Calculated properties

According to r2SCAN-D4//ωB97X-D3(BJ) (ωB97X-V for some structures), the gas-phase silylation Mo(CH2CHCH2)Cp(CO)2 + SiH4 → Mo(CH2CHCH2)(SiH3)(CO)2 + CpH (remark: not checked against measurements) has a reaction enthalpy at 298 K of 222.8 kJ/mol. At the CCSD(T)//PBE0-D3(BJ) level, the gas-phase reaction Si(OiPr)4 + HF → SiF(OiPr)3 + iPrOH (remark: not checked against measurements) shows a reaction enthalpy at 298 K of -28.7 kJ/mol.